Relaxed structures from a DFT study of the reaction N2H4* → 2 NH2* on Ru(10-15) precovered with 8.9 O per nm²

They can include metastable forms and reference structures, such as a clean host or a free molecule. Learned potentials proposed many of the starting structures, and made any amorphous part.

A slab (O12Ru80), relaxed in rev-vdW-DF2 with the first 40 atoms held:
92
Lattice="12.5651 0 0 -1.1695 10.7792 0 0 0 22.5" pbc="T T F"
Ru 6.883 0.747 6
Ru 6.591 3.442 6
Ru 6.299 6.136 6
Ru 6.006 8.831 6
Ru 0.308 0.034 6.134
Ru 0.016 2.728 6.134
Ru -0.276 5.423 6.134
Ru -0.569 8.118 6.134
Ru 4.544 1.856 6.804
Ru 4.252 4.551 6.804
Ru 3.96 7.246 6.804
Ru 3.667 9.941 6.804
Ru 10.535 1.143 6.937
Ru 10.242 3.838 6.937
Ru 9.95 6.533 6.937
Ru 9.657 9.227 6.937
Ru 2.498 0.271 7.607
Ru 2.205 2.966 7.607
Ru 1.913 5.661 7.607
Ru 1.621 8.355 7.607
Ru 8.196 2.252 7.741
Ru 7.903 4.947 7.741
Ru 7.611 7.642 7.741
Ru 7.318 10.337 7.741
Ru 0.159 1.381 8.411
Ru -0.134 4.075 8.411
Ru -0.426 6.77 8.411
Ru -0.718 9.465 8.411
Ru 6.149 0.667 8.544
Ru 5.857 3.362 8.544
Ru 5.564 6.057 8.544
Ru 5.272 8.752 8.544
Ru 10.385 2.49 9.214
Ru 10.092 5.185 9.214
Ru 9.8 7.88 9.214
Ru 9.508 10.574 9.214
Ru 3.81 1.777 9.348
Ru 3.518 4.471 9.348
Ru 3.225 7.166 9.348
Ru 2.933 9.861 9.348
Ru 8.367 0.907 10.017
Ru 8.061 3.596 10.01
Ru 7.772 6.309 10.009
Ru 7.438 8.989 9.983
Ru 1.773 0.162 10.143
Ru 1.454 2.904 10.113
Ru 0.876 8.287 10.114
Ru 1.19 5.555 10.156
Ru 5.967 2.017 10.794
Ru 5.679 4.704 10.79
Ru 5.38 7.414 10.82
Ru 5.095 10.083 10.813
Ru 11.963 1.295 10.95
Ru 11.658 4.008 10.895
Ru 11.363 6.683 10.93
Ru 11.134 9.383 10.907
Ru 3.958 0.429 11.624
Ru 3.702 3.138 11.64
Ru 3.382 5.804 11.616
Ru 9.077 7.788 11.741
Ru 3.102 8.517 11.654
Ru 8.806 10.512 11.74
Ru 9.644 2.383 11.828
Ru 9.317 5.15 11.8
Ru 1.593 1.498 12.335
Ru 0.977 6.883 12.36
Ru 7.572 0.927 12.467
Ru 1.2 4.293 12.474
Ru 7.016 6.115 12.466
Ru 6.68 8.908 12.507
Ru 0.649 9.717 12.485
Ru 7.42 3.533 12.609
Ru 11.524 5.426 13.143
Ru 12.158 0.092 13.214
Ru 11.844 2.574 13.229
O 2.489 2.977 13.245
Ru 11.257 7.966 13.152
O 8.537 9.11 13.171
O 1.911 8.356 13.268
Ru 5.329 1.946 13.365
Ru 5.044 4.632 13.366
Ru 4.823 7.305 13.369
Ru 4.529 10.071 13.37
O 8.63 2.218 13.589
O 8.327 5.076 13.592
O 0.083 4.221 14.177
O -0.496 9.392 14.172
O 5.327 0.584 14.714
O 11.819 1.292 14.651
O 4.884 3.257 14.682
O 4.72 5.962 14.709
O 4.636 8.685 14.681
